DFT results

a mean-field microkinetic model on optB88-vdW//rev-vdW-DF2 (worse than guessing on published processes) run on thermal ALD of Mo on Mo(321) from Mo((CH3)3CN)2(N(CH3)2)2, then O3, then H2, doses: 10 Pa for 2 s then 100 Pa for 10 s then 100 Pa for 10 s, with 5 s purges (remark: this model missed its lab check; every site acts as a step edge in the model; the model has no sink for the precursor's carbon, so any that stays limits growth; saturation is unsure, as dense layers rebuild the surface; no growth of Mo, with solid MoO2 favoured; that may be false, as this functional puts deposition too far uphill) finished: net Mo growth per cycle at 100 °C = 0.00 atoms/nm², net Mo growth per cycle at 200 °C = 0.00 atoms/nm², net Mo growth per cycle at 300 °C = 0.00 atoms/nm²